DFT results

Compound	Space group	System	Functional	Remark	Electron effective mass [mₑ]
tetragonal tin monoxide (SnO)	I4/m	(100) biaxial strain, ε = -1.2%	rev-vdW-DF2	doubtful	0.60
monoclinic AgGa3AsPSe2	P2	P2-ordered	DFT (PBEsol)	doubtful: the gap is so narrow that the bands may be inverted	0.04
monoclinic Ge2H2Cl4	P21/c	-	HISS	-	2.20
monoclinic RhTeCl	C2/m	[001]–[010] shear strain: +2.4%	r2SCAN+D3(BJ)	doubtful	0.46
trigonal Ca2TeF2	P-3m1	(11-20) biaxial strain, ε = -1.5%	r2SCAN+SOC	-	0.56
orthorhombic nitrous oxide (N2O)	Pnma	-	GLLB-SC	doubtful	4.83
monoclinic C4H10	P21/c	under 4 GPa	DFT (PBEsol)	-	1.94
monoclinic WAlO4	C2/m	(001) biaxial strain, ε = -1.2%	DFT (r2SCAN)	doubtful	3.33
cubic carbon dioxide (CO2)	Pa-3	under 1 GPa	DFT-LDA	-	1.73
triclinic C4H5N3O2	P1	under 6 GPa	MN12-SX	doubtful	2.05
scheelite-type yttrium orthovanadate	-	-	rSCAN	doubtful	3.17
rhombohedral C5N4	R3c	+3% (11-20) biaxial strain, out-of-plane dimension fixed	r2SCAN+D3(BJ)	doubtful	2.30
rhombohedral TlGaF6	R-3	+3% (0001) biaxial strain, out-of-plane dimension fixed	optB88-vdW	-	0.59
Al5P2AsSb2	Imm2	at 6 GPa	mBJ	doubtful	0.54
monoclinic CdSbTe2Cl	C2/m	-	DFT (PBEsol)	-	0.17
rhombohedral Ga2TeS	R3m	-	PBEsol+D3	-	0.14